| Formula | Space group | Case | Functional | Remark | Isotropic hyperfine coupling constant of ¹⁷⁷Hf [MHz] | Dipolar ¹⁷⁷Hf hyperfine coupling constant T (A∥ = a_iso + 2T) [MHz] |
|---|---|---|---|---|---|---|
| HfO2 | No. 29 | Hf vacancy (V(Hf)), charge -1, spin 1/2, about C1 symmetry, nucleus: Hf with 7 O at 1.98 to 2.27 Å, 4.59 Å from the atom with the most spin | PBEsol on HSE06 geometries | the state is in doubt; the electron may be partly the host's own; the isotropic part lacks core polarization | -1.05 | 1.25 |
| HfZrO4 | Pc | interstitial H next to interstitial H, polar orthorhombic phase, Hf and Zr in alternate (001) planes, charge -1, spin 1/2, about C1 symmetry, nucleus: Hf with 7 O at 2.06 to 2.24 Å, 6.36 Å from the atom with the most spin, mean of 2 alike | r2SCAN on HSE06 geometries | hardly checked against measurements for such a metal; this charge is never the stable one; the isotropic part lacks core polarization | 16.3 | 0.44 |
| HfSiO4 | I41/amd | vacancy of Hf, charge +2, spin 1, about C2 symmetry, nucleus: Hf with 8 O at 2.11 to 2.29 Å, 4.23 Å from the atom with the most spin, mean of 2 alike | PBEsol on HSE06 geometries | the state is in doubt; the isotropic part lacks core polarization | -0.79 | 0.09 |